First-principles data

Q: What does r²SCAN+U give for the (110) facet of RhNiBa2O6 (space group No. 225) (top layer 2 O, then Ba2NiRhO2, from the bulk band edges)?
A: The electron affinity is 5.53 eV.

Q: What does DFT-r2SCAN give for the (101) facet of CrP (space group No. 62) (top layer P, then CrP)?
A: The atom-projected moment m of the Cr atoms closest to the surface is 2.69 μ_B.

Q: What does DFT-r2SCAN give for the (11-1) facet of CuLaTeS (space group No. 14) (top layer Te, then Cu, from the bulk band edges)?
A: The electron affinity is 4.05 eV.

Task: estimate the r²SCAN with HSE06 band edges result for interstitial H in Ti3Sn7O20 (space group Cmmm) (remark: further charges may be stable).
Answer: zero-phonon line for hole capture in charge state 0 3.18 eV, lattice relaxation energy for hole capture by the 0 charge state 0.70 eV, average phonon energy for hole capture in charge state 0 82 meV, HR factor S, lower limit (h⁺ capture, charge state 0) 8.5, classical activation barrier to radiationless hole capture at a centre of charge 0 2.20 eV and emission maximum assuming radiative hole capture by a center of charge 0 2.48 eV